Computed values

r2SCAN run on C segregated to the coincidence interface between Cu(111) and Ru(0001), lowest-energy site, 1 solute atom per 0.72 nm², 13:12 coincidence of surface unit cells, 16.1° in-plane rotation, Ru strained by -2.7% and -2.7% (remark: an idealized interface, with no sites tried inside the Ru) finished: d_min(C-Ru) at the C solute = 1.96 Å, d_min(C-Cu) at the C solute = 1.96 Å, q_Bader of the C solute = -0.88 e, C solute Voronoi volume = 8.3 Å3